First-principles data

Task: estimate the HSE06 result for the Ga vacancy-3H complex in the near-interface region of Al2O3 on GaN(0001) (0.8 Å deep in GaN, interface 1, Ga-face (0001) GaN/Al2O3) (remark: one site in one model; includes a wider rearrangement of the stack; not checked against measurements).
Answer: binding energy (positive if bound) relative to 3 separate atoms of interstitial H 5.1 Å into the GaN (Fermi level at the CBM of GaN) 7.97 eV